Calculated properties

- breaking of the Ge-Te bond in a cluster model of GeTe, GeH₂(OH)-TeGeH₃, on reaction with H₃PO₄ in the aqueous phase, extra explicit H2O: 3, etchant: 1 mol/L, pathway: direct, no adduct: LC-ωPBE-D3(BJ)/SMD//B3LYP-D4 (remark: this method missed its lab check; the change with temperature is unreliable; the vibrations don't confirm a saddle) log10(k_Eyring/s⁻¹) per bond at 80 °C with 1 mol/L etchant 0.1, log10(k_Eyring/s⁻¹) per bond at 160 °C with 1 mol/L etchant 0.3